compound  symmetry  case  functional  remark  thermopower at 900 K for a doping level of 1e+18 cm⁻³ [μV K⁻¹]  thermopower at 900 K for a doping level of 1e+19 cm⁻³ [μV K⁻¹]  thermopower at 900 K for a doping level of 1e+20 cm⁻³ [μV K⁻¹]  thermopower at 900 K for a doping level of 1e+21 cm⁻³ [μV K⁻¹]
Ca3N2  C2/m  electrons  r2SCAN + SOC  -  -513  -319  -158  -94
rhombohedral Rb2BaMo2O8  R-3m, No. 166  conduction electrons  r2SCAN + SOC  -  -828  -630  -431  -234
monoclinic SrNb2V2O11  Cm, No. 8  holes in the valence band  HSE06 + SOC  -  810  612  415  225
monoclinic C2H3AgN4  C2/c, No. 15  holes in the valence band  HSE06 + SOC  -  792  593  395  194
monoclinic P2S7  P2_1/c, No. 14  conduction electrons  r2SCAN + SOC  -  -716  -517  -319  -124
KAg2PS4  I-42m  holes  r2SCAN + SOC  -  640  443  263  126
orthorhombic rhodium sesquioxide (Rh2O3)  Pbcn, No. 60  holes in the valence band  r2SCAN + SOC  The undoped crystal's own electrons and holes change the coefficient by 10 μV/K or more up to 10¹⁸ per cm³ at 600 K and up to 10¹⁹ at 900 K, and the second set's often at heavier doping and lower temperature too. Those values, of which some even have their sign reversed, hang on the gap, and on giving electrons and holes the same relaxation time. r2SCAN usually makes a gap too narrow. HSE06 gives these bands a gap of 2.53 eV  -240  452  466  273
trigonal Ba3Si6O12N2  P-3, No. 147  holes in the valence band  r2SCAN + SOC  -  785  587  389  189
orthorhombic yttrium sesquisulfide (Y2S3)  Pnma, No. 62  holes in the valence band  r2SCAN + SOC  The undoped crystal's own electrons and holes change the coefficient by 10 μV/K or more up to 10¹⁸ per cm³ at 900 K, and the second set's often at heavier doping and lower temperature too. Those values hang on the gap, and on giving electrons and holes the same relaxation time. r2SCAN usually makes a gap too narrow. HSE06 gives these bands a gap of 1.44 eV  557  465  273  110
trigonal Ba2MgH6  P-3m1, No. 164  conduction electrons  r2SCAN + SOC  -  -679  -482  -292  -133
K2TeS3  P21/c  electrons  HSE06 + SOC  -  -685  -486  -287  -80
rhombohedral Sn3GeTe4  R3m, No. 160  conduction electrons  r2SCAN + SOC  The undoped crystal's own electrons and holes change the coefficient by 10 μV/K or more up to 10¹⁸ per cm³ at 300 K, up to 10¹⁹ at 600 K and up to 10²⁰ at 900 K, and the second set's often at heavier doping and lower temperature too. Those values, of which some even have their sign reversed, hang on the gap, and on giving electrons and holes the same relaxation time. r2SCAN usually makes a gap too narrow. HSE06 gives these bands a gap of 0.17 eV  96  7  -222  -147
trigonal RhSeF  P3m1, No. 156  conduction electrons  HSE06 + SOC  -  -677  -479  -290  -148
BaGe  Cmcm  electrons  HSE06 + SOC  -  -16  -16  -20  -46
orthorhombic RbOH·H2O  Cmc2_1, No. 36  holes in the valence band  r2SCAN + SOC  The holes are so heavy that they may hop rather than move in bands, which the calculation assumes  934  736  537  338
orthorhombic Sr2MgBiP  Cmc2_1, No. 36  holes in the valence band  HSE06 + SOC  -  516  335  174  71
Ba2RuH6  Fm-3m  electrons  HSE06 + SOC  -  -780  -582  -383  -182
monoclinic MgZn3W4O16  P2, No. 3  holes in the valence band  HSE06 + SOC  -  829  630  432  237
orthorhombic CuInTiS4  Imma, No. 74  conduction electrons  HSE06 + SOC  -  -98  -335  -221  -86
orthorhombic Na2ZnGe  Cmcm, No. 63  conduction electrons  r2SCAN + SOC  The undoped crystal's own electrons and holes change the coefficient by 10 μV/K or more up to 10²⁰ per cm³ at 300 K, up to 10²⁰ at 600 K and up to 10²⁰ at 900 K, and the second set's often at heavier doping and lower temperature too. Those values hang on the overlap, and on giving electrons and holes the same relaxation time. r2SCAN can close a real gap. HSE06 gives these bands no gap  -52  -55  -76  -81
tetragonal Ca4Se3S  P4/mmm, No. 123  holes in the valence band  HSE06 + SOC  -  630  432  241  91
Sr2TiO4  P21/c  holes  HSE06 + SOC  The holes are so heavy that they may hop rather than move in bands, which the calculation assumes  816  618  419  222
monoclinic BaAgBiSe3  P2_1/m, No. 11  holes in the valence band  HSE06 + SOC  -  313  478  286  98
monoclinic ScSeS  C2/m, No. 12  holes in the valence band  r2SCAN + SOC  The undoped crystal's own electrons and holes change the coefficient by 10 μV/K or more up to 10¹⁹ per cm³ at 600 K and up to 10²⁰ at 900 K, and the second set's often at heavier doping and lower temperature too. Those values hang on the gap, and on giving electrons and holes the same relaxation time. r2SCAN usually makes a gap too narrow. HSE06 gives these bands a gap of 0.89 eV  9  87  302  160